Simulation summary

With PET-OMat-S (machine-learned potential), we obtain for the iron indium silicide Fe6InSi (P-6m2, no. 187) (remark: without LO-TO splitting) a highest zone-center phonon of 299 cm-1.
With PET-MAD-S 1.6 (machine-learned potential), we obtain for the Au-In-Bi compound Au2InBi (P4/mmm, no. 123) (remark: without LO-TO splitting) a highest zone-center phonon of 118 cm-1.
Calculations on hafnium silicon selenide (P4/nmm, no. 129) ((100) biaxial strain, ε = +1%) with DFT-PBEsol (remark: without LO-TO splitting) yield a highest zone-center phonon of 328 cm-1.
Calculations on In2BiAs (P-4m2) with SevenNet-0+D3(BJ) (machine-learned potential) (remark: without LO-TO splitting) yield a highest zone-center phonon of 191 cm-1.
With MACE-MPA-0 (machine-learned potential), we obtain for CaGaP2O8 (C2/m, no. 12) (remark: without LO-TO splitting) a highest zone-center phonon of 956 cm-1.
Calculations on CdGa2SnAs4 (I-42m) with DFT-PBEsol (remark: without LO-TO splitting) yield a highest zone-center phonon of 244 cm-1.
Calculations on SnGe10C3 (Imm2, no. 44) with PET-MAD-S 1.6 (machine-learned potential) (remark: without LO-TO splitting) yield a highest zone-center phonon of 638 cm-1.
Calculations on the Fe-Pd-Al compound FePdAl2 (P4/mmm, no. 123) (with the lattice vectors of FeNiAl2) with SevenNet-0 (machine-learned potential) (remark: without LO-TO splitting) yield a highest zone-center phonon of 459 cm-1.
Calculations on the Ta-Cr compound TaCr5 (Cmmm, no. 65) with SevenNet-l3i5 (machine-learned potential) (remark: without LO-TO splitting) yield a highest zone-center phonon of 287 cm-1.
With SevenNet-l3i5 (machine-learned potential), we obtain for Lu2Pt3Pd3 (Pmmm) (remark: without LO-TO splitting) a highest zone-center phonon of 187 cm-1.
With DFT-PBEsol, we obtain for the Li-Sc-Ir compound LiSc4Ir2 (R-3m, no. 166) (remark: without LO-TO splitting) a highest zone-center phonon of 401 cm-1.
With EAM (force field), we obtain for the Fe-Pd-Pt compound Fe5PdPt6 (Immm, no. 71) (remark: without LO-TO splitting) a highest zone-center phonon of 231 cm-1.
Calculations on Rb2SI4 (I4/mmm, no. 139) with MACE-MPA-0+D3(BJ) (machine-learned potential) (remark: without LO-TO splitting) yield a highest zone-center phonon of 215 cm-1.
With DFT (LDA), we obtain for the K-Na-Bi compound K2NaBi (P6_3/mmc, no. 194) (remark: without LO-TO splitting) a highest zone-center phonon of 157 cm-1.
Calculations on Nb4B2PtSe (P-6m2, no. 187) with MACE-MPA-0 (machine-learned potential) (remark: without LO-TO splitting) yield a highest zone-center phonon of 444 cm-1.
With DFT-HSE06, we obtain for HfFe4Cu (F-43m) (remark: without LO-TO splitting) a highest zone-center phonon of 369 cm-1.
Calculations on the cesium barium phosphide CsBaP (F-43m, no. 216) with DFT (LDA) (remark: without LO-TO splitting) yield a highest zone-center phonon of 177 cm-1.
With MACE-MPA-0 (machine-learned potential), we obtain for the vanadium molybdenum zirconium nitride VMo5ZrN7 (R3m, no. 160) (remark: without LO-TO splitting) a highest zone-center phonon of 489 cm-1.
Calculations on GdAgOS (P4/nmm, no. 129) with DFT-HSE06 (remark: without LO-TO splitting) yield a highest zone-center phonon of 496 cm-1.
With SevenNet-l3i5 (machine-learned potential), we obtain for VMn2Al5 (I4/mmm) (remark: without LO-TO splitting) a highest zone-center phonon of 344 cm-1.
With DFT-PBEsol, we obtain for Co2Ti3Ge4 (C2/m) (remark: without LO-TO splitting) a highest zone-center phonon of 333 cm-1.
Calculations on the tin zinc oxide SnZn4O5 (Immm, no. 71) with MACE-MPA-0 (machine-learned potential) (remark: without LO-TO splitting) yield a highest zone-center phonon of 459 cm-1.
Calculations on C6H18Cr2N12 (R-3, no. 148) (under 2 GPa) with r2SCAN+rVV10 (remark: without LO-TO splitting) yield a highest zone-center phonon of 3514 cm-1.
Calculations on the scandium silver molybdenum oxide ScAgMo2O8 (P-3m1, no. 164) with DFT-PBEsol (remark: without LO-TO splitting) yield a highest zone-center phonon of 961 cm-1.